DFT results

The (010) surface plane of TlPd₅Y [No. 65] was studied in r²SCAN, where its E_vac − EF equals 4.10 eV.

The (121) surface of MgCuZn [Imma] was studied in r²SCAN, where its E_vac − EF equals 4.10 eV.

Within r²SCAN, the (110) surface plane of ReTiSi₄ [No. 123] is found to have an E_vac − EF of 4.33 eV.

The (21̄1̄2) surface plane of Zr₆U₂P₉ [No. 162] was studied in r²SCAN, where its E_vac − EF equals 3.89 eV.

Within r²SCAN, the (211) surface of VW4Ge2Si [I4/mcm] is found to have an E_vac − EF of 4.60 eV.

Within r²SCAN, the (100) surface plane of monoclinic CoSb₂ [No. 14] (spin-restricted) is found to have an E_vac − EF of 4.63 eV.

Within r²SCAN, the (114) surface plane of D023 Al₃Ti is found to have an E_vac − EF of 4.37 eV.

Within r²SCAN, the (120) surface of Ti5CuAl4 [P4/m] is found to have an E_vac − EF of 3.91 eV.